Al(Hf) in monoclinic HfO2 (space group P2_1/c) (in the q = +1 charge state) was studied in DFT-PBEsol (remark: rough, as a distortion around the defect is nearly unstable), where its spring constant for stretching between aluminum and the closest oxygen atom equals 10.1 eV/Å², its k_stretch(Al–O) for the 2nd closest O atom to Al equals 6.6 eV/Å², its Al–O bond-stretching force constant k (3rd closest O atom) equals 6.8 eV/Å², its k_stretch(Al–O) for the 4th nearest O equals 3.6 eV/Å², its k_stretch(Al–O) for the 5th nearest O equals 0.7 eV/Å² and its k_stretch(Al–O) for the 6th nearest O equals -3.3 eV/Å².